First-principles data

At the HSE06 level, HgAuSCl (#11) shows a calculated band-gap energy of 2.40 eV.